According to DFT (r2SCAN), Ir5Ta4P5 (#82) has a calculated band-gap energy of 1.13 eV.
At the hybrid DFT (HSE06) level, NbSe2Br2 (#2) shows a calculated band-gap energy of 1.90 eV.